First-principles data

| formula | symmetry | system | functional | remark | result |
|---|---|---|---|---|---|
| rhombohedral F6MoSb | #148 | at the lattice parameters of MoBiF6 | DFT (PBEsol) | - | largest atomic spin magnetic moment 2.456 Bohr magnetons; median photon energy of the optical transitions 7.058 eV |
| MgV2P2O10 | C2/m | - | hybrid DFT (HSE06) | - | largest atomic spin magnetic moment 1.042 Bohr magnetons |
| tetragonal CrMg3 | #139 | - | DFT (r2SCAN) | doubtful: differences from other cells or methods may come from unequal k-meshes, smearings or other settings | largest atomic spin magnetic moment 4.223 Bohr magnetons |
| trigonal LaO6Rh2 | #162 | - | hybrid DFT (HSE06) | - | largest atomic spin magnetic moment 0.787 Bohr magnetons |
| rhombohedral CdF6Mo | #148 | - | DFT-LDA | - | largest atomic spin magnetic moment 1.584 Bohr magnetons |
| trigonal Pr2O2S (praseodymium oxysulphide) | #164 | +1.5% biaxial (11-20) strain at constant perpendicular cell length | MGGAC | - | largest atomic spin magnetic moment 1.861 Bohr magnetons |
| orthorhombic YFeO3 (YFO) | #74 | - | hybrid DFT (HSE06) | - | largest atomic spin magnetic moment 4.252 Bohr magnetons |
| CrRh2Se4 | C2/m | spins parallel | DFT (r2SCAN) | - | largest atomic spin magnetic moment 2.997 Bohr magnetons |
| orthorhombic LiO5PV | #39 | - | DFT-LDA | - | largest atomic spin magnetic moment 0.943 Bohr magnetons |
| orthorhombic LaCoO3 (lanthanum cobaltate) | #74 | - | r2SCAN-L | - | largest atomic spin magnetic moment 0.099 Bohr magnetons |
| monoclinic Cu4FeS7Si2 | #5 | - | PBEsol+SOC | not the ground state | largest atomic spin magnetic moment 3.168 Bohr magnetons; maximum on-site orbital magnetic moment (absolute value) 0.116 Bohr magnetons |
| trigonal CrO8RbS2 | #147 | sheared by +1.2% between the [0001] and [1-100] axes | DFT (r2SCAN) | - | largest atomic spin magnetic moment 2.843 Bohr magnetons; energy difference ΔE with respect to the unstrained lattice 0.165 meV atom⁻¹; τ_shear 0.307 GPa |